crystal  symmetry  case  method  result
gaseous Co(O)H⁺  -  quartet, rearranged, cation of: hydridooxocobalt  ωB97X-D3(BJ)  Co–O distance 1.712 Å; Co–H distance 2.433 Å; bond angle ∠(H–Co–O) 18 deg
gaseous CoOF2  -  name: difluorooxocobalt  ωB97X-D3(BJ)  Co–O distance 1.561 Å; distance from the cobalt centre to a ligand fluorine atom 1.710 Å; ∠F–Co–F 147 deg; bond angle ∠(F–Co–O) 106 deg
reactant complex of the gas-phase ligand exchange Co(acac)2 + BH3 → CoH(acac) + BH2OC(CH3)(CHC(CH3)(O))  -  quartet; acac: acetylacetonate  ωB97X-D3(BJ)  length of the Co–O bond that is cleaved in the reaction 1.99 Å; Mayer bond order of the reaction's scissile Co–O bond 0.76; length of the B–H bond that is cleaved in the reaction 1.23 Å; Mayer bond order of the reaction's scissile B–H bond 0.89; Co-H bond distance (bond that forms during the reaction) 2.35 Å; MBO of the Co–H bond that forms in the reaction 0.09
gas-phase proton-transfer reaction Co(CH2CHCH2)(CO)3 + HCOOH → Co(HCOO)(CO)3 + CH3CHCH2  -  -  ωB97X-D3(BJ)  d(Co–O) of the new bond in the first product 2.07 Å; Mayer bond order of the new Co-O bond in the first product 0.77; Co Hirshfeld charge (first product) 0.12 e; H–C internuclear separation for the new bond in the second-listed product 1.10 Å; Mayer bond order of the second product's new hydrogen–carbon bond 0.96
gas-phase protolysis Co(acac)2 + HCl → Co(acac)Cl + Hacac  -  Hacac: acetylacetone (enol), acac: acetylacetonate  ωB97X-D3(BJ)  Co–O bond distance (reacting bond, first reactant) 1.95 Å; Mayer's bond order for the reacting cobalt-oxygen bond in the first-listed reactant 0.97; q(Co) (Hirshfeld, reactant 1) 0.43 e; separation between the H and Cl atoms of the second reactant's reacting bond 1.28 Å; Mayer bond order of the reacting H-Cl bond in the second reactant 0.99
transition state of the gas-phase ligand exchange Co(acac)2 + BH3 → CoH(acac) + BH2OC(CH3)(CHC(CH3)(O))  -  quartet path, step 2 of 2; acac: acetylacetonate  ωB97X-D3(BJ)  length of the Co–O bond that is cleaved in the reaction 2.90 Å; Mayer bond order of the reaction's scissile Co–O bond 0.00; length of the B–H bond that is cleaved in the reaction 1.33 Å; Mayer bond order of the reaction's scissile B–H bond 0.58; Co-H bond distance (bond that forms during the reaction) 1.73 Å; MBO of the Co–H bond that forms in the reaction 0.39
gas-phase protolysis CoCp2 + HCOOH → Co(HCOO)Cp + CpH  -  -  ωB97X-D3(BJ)  d(Co–O) of the new bond in the first product 2.07 Å; Mayer bond order of the new Co-O bond in the first product 0.98; Co Hirshfeld charge (first product) 0.38 e; H–C internuclear separation for the new bond in the second-listed product 1.11 Å; Mayer bond order of the second product's new hydrogen–carbon bond 0.92
gaseous Co(acac)3  -  acac: acetylacetonato  PBE0-D3(BJ)  Co-O bond length (central atom to ligand) 1.875 Å; intrinsic atomic orbital charge on the central Co 1.35 e; atoms-in-molecules (AIM) charge of the central Co atom 1.58 e
Al (aluminium)  Fm-3m  substitutional-interstitial Co-O pair (Co on the Al site), supercell size: 108 sites  r2SCAN  d(Co–O) in the lowest-energy structure found 3.37 Å
gaseous Co(O2CH)2  -  name: bis(formato)cobalt  ωB97X-D3(BJ)  distance from the cobalt centre to a ligand oxygen atom 2.035 Å; minimum O-Co-O angle 65 deg; largest angle subtended at Co by two O atoms 136 deg